Calculated properties

| crystal | space group | system | functional | specific surface energy [J m-2] |
|---|---|---|---|---|
| HfSnO₄(010) | P2₁/c | film 7.2 angstroms in thickness | GGA-PBEsol | 1.40 |
| AuCu3-type ScPd₃(111) | - | film 6.8 angstroms in thickness | PET-OMat-S (machine-learned potential) | 1.39 |